DFT results

Zr3SiC (Cmcm), (0 0 1) facet, terminated by ZrSi over Zr and, on the other side, terminated by Zr over C; r2SCAN; surface energy averaged over both terminations 2.18 J/m^2; mean tensile surface stress averaged over in-plane directions 2.1 N/m
Cu2SiTe3 (Cc), (0 2 1) facet, terminated by half a plane of Te over Cu, Te and Cu and, on the other side, terminated by half a plane of Te over Cu, Te and Si; r2SCAN+rVV10; surface energy averaged over both terminations 0.58 J/m^2; mean tensile surface stress averaged over in-plane directions 0.4 N/m
tetragonal Ni12P5, (1 0 0) facet, terminated by P over Ni and, on the other side, terminated by Ni over P; r2SCAN; surface energy averaged over both terminations 1.74 J/m^2; mean tensile surface stress averaged over in-plane directions 3.1 N/m
Mn3Fe3Ga2 (Pmmm), (001) surface, ending in MnFe over MnGa and, on the other side, ending in MnGa over 2 Fe; r2SCAN; surface energy averaged over both terminations 1.86 J/m^2; mean tensile surface stress averaged over in-plane directions 1.4 N/m
Al4Fe5Si (P4/mmm), (1 0 0) facet, terminated by Al4Si over 5 Fe and, on the other side, terminated by 5 Fe over Al4Si; r2SCAN; surface energy averaged over both terminations 2.46 J/m^2; mean tensile surface stress averaged over in-plane directions 1.0 N/m
HfZrAu4 (P4/mmm), (001) surface, ending in Au over Hf and, on the other side, ending in Au over Zr; r2SCAN; surface energy averaged over both terminations 1.68 J/m^2; mean tensile surface stress averaged over in-plane directions 3.0 N/m
BaPt4Ge12 (Im-3), (110) surface, ending in half a plane of Ge over 2 Ge; r2SCAN; surface energy averaged over both terminations 0.99 J/m^2; mean tensile surface stress averaged over in-plane directions -0.3 N/m
LaNiO3 (Pnma), (010) surface, ending in half a plane of O over Ni and, on the other side, ending in half a plane of O over LaO; r2SCAN; surface energy averaged over both terminations 1.73 J/m^2; mean tensile surface stress averaged over in-plane directions 0.9 N/m